Simulation summary

- Sc3TiPd4 (I4/mmm): PET-MAD-S 1.6 (machine-learned potential) bulk modulus 110 GPa
- In3Ag2Co2Sb3 (P3m1), keeping the In3Cu2Co2Sb3 lattice: DFT-PBEsol bulk modulus 131 GPa
- Ba2PtCu (P21/m): DFT-HSE06 bulk modulus 24 GPa
- VSiC2 (R3m): DFT-PBEsol bulk modulus 212 GPa
- Zn2Pd6B (Fm-3m): DFT-PBEsol bulk modulus 181 GPa
- Rb3TeO3F3 (R3): SevenNet-l3i5 (machine-learned potential) bulk modulus 30 GPa
- SrTlO3 (Pm-3m), keeping the BaTlO3 lattice: MACE-MPA-0 (machine-learned potential) bulk modulus 71 GPa
- Ni3Ga (I4/mmm): HISS bulk modulus 206 GPa
- MgGa2GeN4 (Pmm2), keeping the MgGa2SnN4 lattice: PET-OMAD-S (machine-learned potential) bulk modulus 109 GPa
- Sr2ZnO3 (P-3m1), keeping the Ca2ZnO3 lattice: SevenNet-l3i5 (machine-learned potential) bulk modulus 165 GPa
- B1 indium nitride: DFT-HSE06 bulk modulus 193 GPa [measured: bulk modulus = 163 GPa (rock-salt, high-pressure phase, zero-pressure value, energy-dispersive XRD)]
- La3Ga (P4/mmm): DFT-PBEsol bulk modulus 35 GPa
- LiGeBiSe3 (P3m1): DFT-r2SCAN bulk modulus 39 GPa
- AgSn2Sb3 (Cm): MACE-MPA-0 (machine-learned potential) bulk modulus 36 GPa
- Al3PAs2 (P-3m1): PET-OMAD-S (machine-learned potential) bulk modulus 94 GPa
- Al2TeO6 (P-31m): PET-OMat-S+D3(BJ) (machine-learned potential) bulk modulus 226 GPa
- TaW6Cu (P4/mmm): SevenNet-0 (machine-learned potential) bulk modulus 283 GPa
- K3Ag2AuAs2 (P21/m): PET-OMat-S (machine-learned potential) bulk modulus 22 GPa
- antifluorite dimagnesium carbide: vdW-DF-cx bulk modulus 88 GPa [measured: bulk modulus = 87 GPa (cubic)]
- CuZnGa2 (Cmcm): DFT-PBEsol bulk modulus 89 GPa
- Zr2Ti2Au (Cmmm): EAM (force field) (remark: doubtful: it relaxed to a cell whose proportions differ from the given one's by over 8%) bulk modulus 110 GPa
- ScMnGe (P4/nmm): DFT-PBEsol bulk modulus 118 GPa
- CdAuSb (P63mc), keeping the MgAuSb lattice: DFT-PBEsol bulk modulus 91 GPa
- MnCo2Tl3 (P4/mmm): DFT-PBEsol bulk modulus 93 GPa
- TlLiZnS2 (I-4m2): AM05 bulk modulus 40 GPa
- InAsS3Se (P1), keeping the InPS3Se lattice: DFT-r2SCAN bulk modulus 25 GPa
- Mn4CdGaC2 (P-6m2): MACE-MPA-0 (machine-learned potential) bulk modulus 104 GPa
- Pb4CdTe5 (Immm): GFN1-xTB (tight binding) bulk modulus 76 GPa
- MoCu3S4 (P-43m): PET-OMat-S (machine-learned potential) bulk modulus 45 GPa
- Rh3Cu7 (Cm): PET-OMat-S (machine-learned potential) bulk modulus 166 GPa
- CsSiH (P21/m): DFT-PBEsol bulk modulus 15 GPa
- SiSe2 (P-3m1), on the lattice of SiS2: optB88-vdW bulk modulus 99 GPa